With DFT-r2SCAN, we obtain for a (10$\bar{1}$0)-oriented surface of hexagonal Ca$_{6}$PdBi$_{2}$ in P$\bar{6}$2m, #189 (14.5 Å thick) an average DOS within approximately ±0.2 eV of the Fermi level of 0.530 states/eV per atom. With DFT-r2SCAN, we obtain for the (11-20) surface of SnGe3S2Se2 in R3m (7.8 Å film) a calculated E$_{g}$ (direct) of 1.046 eV. With HISS, we obtain for a 2D form of monoclinic Bi$_{5}$SbSe$_{2}$Te$_{7}$ in Cm, #8 (1 layer thick) an EA of 4.44 eV. Calculations on CaFeSn3 in I4mm with SCAN+rVV10 yield a magnetic moment per atom of 0.32 μB/atom.